Simulation summary

transition-state theory on optB88-vdW//r2SCAN+rVV10 run on amorphous HfO2 with 6.7 OH per nm², diethylzinc adsorbed on a full inhibitor layer of butanethiol (bound by BuSH + OH* → C4H9S* + H2O; 3.3 per nm²), less one molecule per cell,, 1.19 nm² cell (remark: not checked against measurements; one patch of a glass that a learned potential made; with estimated vibrations) finished: Arrhenius activation energy E_a,des for desorption of the intact molecule, T = 250 °C = 0.68 eV, log10 of the first-order rate constant for molecular desorption in s⁻¹ at 150 °C = 8.9, log10 of the first-order rate constant for molecular desorption in s⁻¹ at 250 °C = 10.5, log10 of the first-order rate constant for molecular desorption in s⁻¹ at 350 °C = 11.5
transition-state theory on r2SCAN+rVV10 run on bare W(110), W(CO)6 adsorbed on a full inhibitor layer of (dimethylamino)trimethylsilane (bound by SiMe3(NMe2) → SiC5H14N* + ½ H2; 2.0 per nm²), 1.48 nm² cell (remark: not checked against measurements; with estimated vibrations) finished: Arrhenius activation energy E_a,des for desorption of the intact molecule, T = 250 °C = 0.36 eV, log10 of the frequency factor for molecular desorption in s⁻¹ at 250 °C = 16.5, log10 of the first-order rate constant for molecular desorption in s⁻¹ at 150 °C = 12.2, log10 of the first-order rate constant for molecular desorption in s⁻¹ at 250 °C = 13.0
transition-state theory on optB88-vdW//r2SCAN+rVV10 run on hydroxylated wurtzite ZnO(0001), with 5.6 bridging OH per nm², MoF6 adsorbed, 1.08 nm² cell (remark: not checked against measurements; includes a rearrangement of the surface; the polar slab has an unscreened field) finished: Arrhenius activation energy E_a,des for desorption of the intact molecule, T = 250 °C = 2.87 eV, log10 of the first-order rate constant for molecular desorption in s⁻¹ at 150 °C = -16.9, log10 of the first-order rate constant for molecular desorption in s⁻¹ at 250 °C = -10.3, log10 of the first-order rate constant for molecular desorption in s⁻¹ at 350 °C = -5.9, log10 of the first-order rate constant for molecular desorption in s⁻¹ at 450 °C = -2.7
transition-state theory on optB88-vdW//r2SCAN+rVV10 run on bare Cu(100), bis(ethylcyclopentadienyl)ruthenium adsorbed on a full inhibitor layer of aniline (bound by aniline → C6H6N* + ½ H2; 3.9 per nm²), less one molecule per cell,, 1.01 nm² cell (remark: not checked against measurements; crowded by its periodic images; with estimated vibrations) finished: Arrhenius activation energy E_a,des for desorption of the intact molecule, T = 250 °C = 1.05 eV, log10 of the first-order rate constant for molecular desorption in s⁻¹ at 150 °C = 5.7, log10 of the first-order rate constant for molecular desorption in s⁻¹ at 250 °C = 8.1, log10 of the first-order rate constant for molecular desorption in s⁻¹ at 350 °C = 9.7
transition-state theory on rev-vdW-DF2//r2SCAN+rVV10 run on hydroxylated (0001) surface of hexagonal La₂O₃ with 10.0 OH groups per nm², MoO2Cl2 adsorbed on a full inhibitor layer of aniline (bound by aniline + OH* → C6H6N* + H2O; 3.3 per nm²), less one molecule per cell,, 1.20 nm² periodic slab model (remark: not checked against measurements; the slab has a lower form; the surface has many forms, and lower ones may exist; with estimated vibrations) finished: Arrhenius activation energy E_a,des for desorption of the intact molecule, T = 400 °C = 1.23 eV, log10 of the first-order rate constant for molecular desorption in s⁻¹ at 250 °C = 6.5, log10 of the first-order rate constant for molecular desorption in s⁻¹ at 400 °C = 9.2, log10 of the first-order rate constant for molecular desorption in s⁻¹ at 550 °C = 10.8
transition-state theory on rev-vdW-DF2//r2SCAN+rVV10 run on Ru(0001) surface covered by a quarter monolayer of oxygen on hcp sites in a (2×2) pattern, MoCl5 adsorbed on a full inhibitor layer of (dimethylamino)trimethylsilane (bound by SiMe3(NMe2) → SiC3H9* + C2H6N*; 1.1 per nm²), less one molecule per cell,, 1.76 nm² periodic slab model (remark: not checked against measurements; with estimated vibrations) finished: Arrhenius activation energy E_a,des for desorption of the intact molecule, T = 400 °C = 3.83 eV, log10 of the first-order rate constant for molecular desorption in s⁻¹ at 250 °C = -18.2, log10 of the first-order rate constant for molecular desorption in s⁻¹ at 400 °C = -10.0, log10 of the first-order rate constant for molecular desorption in s⁻¹ at 550 °C = -4.7
transition-state theory on r2SCAN+rVV10 run on amorphous SiO2 with 4.1 Si-CH3 per nm², bis(ethylbenzene)molybdenum adsorbed, 1.45 nm² cell (remark: not checked against measurements; one patch of a glass that a learned potential made; the slab may have a lower form) finished: Arrhenius activation energy E_a,des for desorption of the intact molecule, T = 250 °C = 0.59 eV, log10 of the frequency factor for molecular desorption in s⁻¹ at 250 °C = 17.9, log10 of the first-order rate constant for molecular desorption in s⁻¹ at 150 °C = 10.9, log10 of the first-order rate constant for molecular desorption in s⁻¹ at 250 °C = 12.2
transition-state theory on r2SCAN+rVV10 run on NH₂/NH-terminated amorphous Si₃N₄ (4.3 NH₂/nm², 4.3 NH/nm²), HfCl4 adsorbed on a full inhibitor layer of phenol (bound by phenol → C6H5O* + H*; 1.7 per nm²), less one molecule per cell,, 1.16 nm² periodic slab model (remark: not checked against measurements; one patch of a glass that a learned potential made; the slab has a lower form; with estimated vibrations) finished: Arrhenius activation energy E_a,des for desorption of the intact molecule, T = 250 °C = 2.00 eV, log10 of the frequency factor for molecular desorption in s⁻¹ at 250 °C = 18.8, log10 of the first-order rate constant for molecular desorption in s⁻¹ at 150 °C = -5.1, log10 of the first-order rate constant for molecular desorption in s⁻¹ at 250 °C = -0.5, log10 of the first-order rate constant for molecular desorption in s⁻¹ at 350 °C = 2.6
transition-state theory on optB88-vdW//r2SCAN+rVV10 run on model ruthenium native oxide, disordered RuO₂ on Ru(0001), OH density 3.8 per nm², tetrakis(dimethylamido)hafnium adsorbed on a full inhibitor layer of pyridine (bound by pyridine → pyridine*; 1.9 per nm²), 1.57 nm² periodic slab model (remark: not checked against measurements; its electronic state is in doubt; one patch of a glass that a learned potential made; the reference layer relaxed to a lower form; with estimated vibrations) finished: Arrhenius activation energy E_a,des for desorption of the intact molecule, T = 250 °C = 1.61 eV, log10 of the first-order rate constant for molecular desorption in s⁻¹ at 150 °C = 3.1, log10 of the first-order rate constant for molecular desorption in s⁻¹ at 250 °C = 6.7, log10 of the first-order rate constant for molecular desorption in s⁻¹ at 350 °C = 9.2
transition-state theory on rev-vdW-DF2//r2SCAN+rVV10 run on amorphous Si2N2O with 1.7 NH2, 3.4 OH and 3.4 NH per nm², (1-ethyl-1,4-cyclohexadiene)(ethylbenzene)ruthenium adsorbed, 1.18 nm² cell (remark: not checked against measurements; one patch of a glass that a learned potential made; the slab has a lower form) finished: Arrhenius activation energy E_a,des for desorption of the intact molecule, T = 250 °C = 0.72 eV, log10 of the first-order rate constant for molecular desorption in s⁻¹ at 150 °C = 9.6, log10 of the first-order rate constant for molecular desorption in s⁻¹ at 250 °C = 11.3, log10 of the first-order rate constant for molecular desorption in s⁻¹ at 350 °C = 12.4, log10 of the first-order rate constant for molecular desorption in s⁻¹ at 450 °C = 13.2
transition-state theory on optB88-vdW//r2SCAN+rVV10 run on clean Mo(110), MoCl5 adsorbed on a full inhibitor layer of phenylphosphonic acid (bound by PhPO3H2 → PC6H6O3* + ½ H2; 2.0 per nm²), 1.54 nm² periodic slab model (remark: not checked against measurements; each molecule is taken to wait as the bound ion; the adsorbed precursor is ionized, so this holds only at about one per cell; with estimated vibrations) finished: Arrhenius activation energy E_a,des for desorption of the intact molecule, T = 400 °C = 2.42 eV, log10 of the first-order rate constant for molecular desorption in s⁻¹ at 250 °C = -6.5, log10 of the first-order rate constant for molecular desorption in s⁻¹ at 400 °C = -1.3, log10 of the first-order rate constant for molecular desorption in s⁻¹ at 550 °C = 2.0
transition-state theory on rev-vdW-DF2//r2SCAN+rVV10 run on bare cubic TaN(100), distorted, MoCl5 adsorbed on a full inhibitor layer of (dimethylamino)trimethylsilane (bound by SiMe3(NMe2) → SiC5H14N* + ½ H2; 1.9 per nm²), 1.54 nm² cell (remark: not checked against measurements; its electronic state is in doubt; the ideal slab's distortion is peculiar to this cell; with estimated vibrations) finished: Arrhenius activation energy E_a,des for desorption of the intact molecule, T = 400 °C = 5.72 eV, log10 of the first-order rate constant for molecular desorption in s⁻¹ at 250 °C = -35.5, log10 of the first-order rate constant for molecular desorption in s⁻¹ at 400 °C = -23.2, log10 of the first-order rate constant for molecular desorption in s⁻¹ at 550 °C = -15.4
transition-state theory on optB88-vdW//r2SCAN+rVV10 run on amorphous MoO₃ with 4.1 OH/nm² (model of the native oxide on Mo), bis(ethylcyclopentadienyl)ruthenium adsorbed on a full inhibitor layer of acetic acid (bound by AcOH + OH* → C2H3O2* + H2O; 4.1 per nm²), 1.46 nm² periodic slab model (remark: not checked against measurements; a structure isn't fully relaxed; its electronic state is in doubt; one patch of a glass that a learned potential made; the reference layer relaxed to a lower form; with estimated vibrations) finished: Arrhenius activation energy E_a,des for desorption of the intact molecule, T = 250 °C = 0.84 eV, log10 of the first-order rate constant for molecular desorption in s⁻¹ at 150 °C = 8.2, log10 of the first-order rate constant for molecular desorption in s⁻¹ at 250 °C = 10.2, log10 of the first-order rate constant for molecular desorption in s⁻¹ at 350 °C = 11.4
transition-state theory on ωB97M-V//r2SCAN+rVV10 run on amorphous Al₂O₃ surface with an OH density of 7.2 nm⁻², MoO2Cl2 adsorbed on a full inhibitor layer of octylphosphonic acid (bound by OctPO3H2 → OctPO3H2*; 4.5 per nm²), less one molecule per cell,, 1.11 nm² periodic slab model (remark: not checked against measurements; one patch of a glass that a learned potential made; the reference layer relaxed to a lower form; the slab has a lower form; with estimated vibrations) finished: Arrhenius activation energy E_a,des for desorption of the intact molecule, T = 400 °C = 1.02 eV, log10 of the first-order rate constant for molecular desorption in s⁻¹ at 250 °C = 7.4, log10 of the first-order rate constant for molecular desorption in s⁻¹ at 400 °C = 9.6, log10 of the first-order rate constant for molecular desorption in s⁻¹ at 550 °C = 11.0
transition-state theory on r2SCAN+rVV10 run on clean TiN(100), bis(ethylcyclopentadienyl)manganese adsorbed, 1.16 nm² periodic slab model (remark: not checked against measurements; crowded by its periodic images; the adsorbed molecule has a nearly broken bond; the gas's spin state is unsure) finished: Arrhenius activation energy E_a,des for desorption of the intact molecule, T = 250 °C = 1.75 eV, log10 of the frequency factor for molecular desorption in s⁻¹ at 250 °C = 20.2, log10 of the first-order rate constant for molecular desorption in s⁻¹ at 150 °C = -0.7, log10 of the first-order rate constant for molecular desorption in s⁻¹ at 250 °C = 3.3, log10 of the first-order rate constant for molecular desorption in s⁻¹ at 350 °C = 6.0, log10 of the first-order rate constant for molecular desorption in s⁻¹ at 450 °C = 7.9
transition-state theory on r2SCAN+rVV10 run on silicon (100) surface, 2×1 dimer reconstruction, with one hydrogen atom on each dimer atom, bis(cyclopentadienyl)nickel adsorbed, 1.18 nm² periodic slab model (remark: not checked against measurements) finished: Arrhenius activation energy E_a,des for desorption of the intact molecule, T = 250 °C = 0.39 eV, log10 of the frequency factor for molecular desorption in s⁻¹ at 250 °C = 16.1, log10 of the first-order rate constant for molecular desorption in s⁻¹ at 150 °C = 11.4, log10 of the first-order rate constant for molecular desorption in s⁻¹ at 250 °C = 12.3, log10 of the first-order rate constant for molecular desorption in s⁻¹ at 350 °C = 12.9